Computed values

Calculations on an O atom (bonded to 1 In, 1 Ga and 1 Zn; 3.82 Å from the defect) at interstitial H (charge -1; as a hydroxyl; nearest metals Ga at 2.3 Å, Zn at 2.6 Å, Ga at 2.7 Å, Ga at 3.0 Å and In at 3.6 Å) in low-density amorphous structure of InGaZnO₄ at 5.24 grams per cubic centimetre with DFT (r2SCAN) (remark: not checked against measurements; a learned potential made the glass; metals trap two of the electrons, and in HSE06 such forms are almost never as stable as charge +1; without the cell's charged background, about 0.2 eV higher per unit of positive charge; with the core hole its sign may differ) yield an initial-state oxygen 1s core-electron binding energy minus its mean value in the film without defects of -0.45 eV and an O 1s binding energy shift in the initial-state approximation, relative to the same atom without the defect of -1.08 eV.